crystal  space group  system  theory  defect's formation energy in mid-gap, under the growth that favours it [eV]  formation energy of interstitial H⁺ at the valence-band top [eV]
K3Cu3P2  R-3m, No. 166  H_i center  the study of a defect (r²SCAN+rVV10, against HSE06's band edges)  1.34  0.30